reaction HCOOH* → HCO* + OH* on Ir(211) precovered with 1.6 (MeCp) per nm², 1.82 nm² cell / rev-vdW-DF2 / C-O separation at the saddle point for the dissociating bond: 1.83 angstrom / imaginary frequency of the transition state (magnitude, rigid slab): 275 1/cm / net Bader charge of the adsorbate at the transition state: -0.65 e / zero-point energy contribution to the forward activation barrier: -0.04 eV